formula	theory	remark	exchange rate per path with a surface atom at 25 °C [s⁻¹]	exchange rate per path with a surface atom at 100 °C [s⁻¹]	exchange rate per path with a surface atom at 250 °C [s⁻¹]	exchange rate per path with a surface atom at 400 °C [s⁻¹]
single Mo adatom on Cu(111) with 0.25 ML Au substituted into the top layer	transition-state theory on RPBE with r2SCAN+rVV10's prefactor	not checked against measurements; the added element's arrangement is assumed; the prefactor is assumed, and may be tenfold off	0.042	23	30000	1.6e+06